Simulation summary

When the initial uptake of tricarbonyl(trimethylenemethane)ruthenium after the inhibitor N,N-dimethylaniline (100 Pa; a full layer wherever it stays) on bare TiN(100) versus amorphous Si3N4 with 4.3 NH2 and 4.3 NH per nm² (precursor at 10 Pa) is calculated with transition-state theory on optB88-vdW//r2SCAN+rVV10 (no better than guessing on published processes) (remark: r2SCAN+rVV10 missed its lab check on sticking probabilities; first steps on ideal surfaces, not a film's selectivity; one patch of a glass that a learned potential made; the limits are for a further step that takes 1 s or no time; the slab has a lower form; this approach missed its lab check on selectivity), the log₁₀ of uptake rate on TiN(100) over Si3N4 (lower limit, 150 °C) is 5.0, the log₁₀ of uptake rate on TiN(100) over Si3N4 (lower limit, 250 °C) is 1.6, the log₁₀ of uptake rate on TiN(100) over Si3N4 (lower limit, 350 °C) is -0.8, the upper bound on log10(r_TiN(100)/r_Si3N4) at 150 °C is 11.7, the upper bound on log10(r_TiN(100)/r_Si3N4) at 250 °C is 11.2 and the upper bound on log10(r_TiN(100)/r_Si3N4) at 350 °C is 9.0.